compound & space group & functional & density of states within about 0.2 eV of the Fermi energy [states/eV per atom] & largest on-site spin moment [Bohr magnetons] & maximum absolute site-resolved orbital moment m$_{orb}$ [Bohr magnetons] \\
\hline
cubic Co$_{4}$Ti$_{3}$Fe & Im$\bar{3}$m & PBEsol+SOC & 1.632 & 2.641 & 0.093 \\